Calculated properties

Formula	Space group	Case	Functional	Remark	Result
RuInO₄ (001) surface	P2/c	5.2 Å film	r²SCAN	not the ground state	surface energy σ 1.38 J/m2
RbLiBr2	Immm	(100) surface, 10.7 Å film	HSE12s	-	calculated band gap E_g 5.08 eV
MnCo₃ (11-20) surface	P-6m2	6.1 Å film	GGA-PBEsol	-	average DOS within approximately ±0.2 eV of the Fermi level 1.296 states/eV per atom; degree of spin polarisation around E_F -19.60 %
FeCoAs	P31m	Rh substituting for Co, 1 in 9	r²SCAN	-	a 6.066 Å; c lattice constant 3.588 Å; average distance from the dopant site to its 12 nearest neighbors 2.658 Å; relative variation of the volume per atom 1.638 %
VAl2Cl8	C2/c	-	HSE06+D3(BJ)	-	calculated largest energy gap near the Fermi level 4.572 eV; calculated gap between the highest occupied and lowest unoccupied levels 4.572 eV; largest atomic spin magnetic moment 2.662 Bohr magnetons
CoPt2	P-62m	(10-10) surface, 18.9 Å film	r²SCAN	-	surface energy σ 1.78 J/m2
LaTiPO	P4/nmm	-	r²SCAN+SOC	-	average DOS within approximately ±0.4 eV of the Fermi level 0.457 states/eV per atom
MnIr₂Al₃	P4/mmm	-	GGA-PBEsol	-	transverse elastic wave velocity in the polycrystal 3.222 km/s; Debye temperature derived from elastic moduli 453.7 K
BaTiNiAs₂	-	thin film exposing the (100) face, about 12 Å thick, with Ta for the outermost Ti	HSE06	-	net magnetic moment μ 0.16 μB per atom
Ba2NCl	R-3m	O substituting for Cl, 25% O	vdW-DF-cx	-	net magnetic moment of the simulation cell (spin only) 0.997 Bohr magnetons; largest atomic spin magnetic moment 0.638 Bohr magnetons
RuO2	P42/mnm	N substituting for O, 12.5% N	GGA-PBEsol	-	average DOS within approximately ±0.4 eV of the Fermi level 0.674 states/eV per atom
WRh₃ (10-11) surface	P6₃/mmc	12.7 Å film	r²SCAN+SOC	-	average DOS within approximately ±0.2 eV of the Fermi level 0.911 states/eV per atom
L12 Ni3Fe	Pm-3m	Zr substituting for Fe, 1 in 8	r²SCAN+rVV10	-	substitutional energy -0.31 eV
V₆GeSb	Pm-3	Si on the Ge site (Si_Ge), 1 in 4	SevenNet-0 (machine-learned potential)	-	substitutional energy -0.63 eV
AcHO₂ (100) surface	P2₁/m	4.3 Å film	LDA	-	calculated smallest valence-to-conduction band gap at the same k-point 3.092 eV
Sb₂SSe₂	R3m	2D sheet, 1 layer	rVV10	doubtful	EA 5.46 eV